{"compound": "antipolar orthorhombic (Pbca) ZrO2 doped with 37.5 cat.% Sn", "system": "stress-free, one quasi-random Zr20Sn12O64 cell", "method": "r2SCAN+rVV10", "average Bader charge of Sn [e]": 2.60, "average Bader charge of Zr [e]": 2.69, "average Bader charge of O [e]": -1.33}
{"compound": "Hf0.5Zr0.5O2:Sn (Pca2₁, Sn on 6.25% of cation sites)", "system": "(001) film at +2% biaxial strain, one quasi-random Hf15Zr15Sn2O64 cell", "method": "r2SCAN+rVV10", "average Bader charge of Sn [e]": 2.58, "average Bader charge of Hf [e]": 2.73, "average Bader charge of Zr [e]": 2.70, "average Bader charge of O [e]": -1.35}
{"compound": "non-polar orthorhombic (Pbcn) HfO2 with Sn on 37.5% of the cation sites", "system": "stress-free, one quasi-random Hf20Sn12O64 cell", "method": "r2SCAN+rVV10", "average Bader charge of Sn [e]": 2.62, "average Bader charge of Hf [e]": 2.74, "average Bader charge of O [e]": -1.35}
{"compound": "polar o-phase of ZrO2 (Pca2_1) with Sn substituting 3.12% of the cations and 1.56% of the O sites left vacant without charge compensation", "system": "stress-free, one quasi-random Zr31SnO63 cell", "method": "r2SCAN+rVV10", "average Bader charge of Sn [e]": 1.47, "average Bader charge of Zr [e]": 2.69, "average Bader charge of O [e]": -1.35}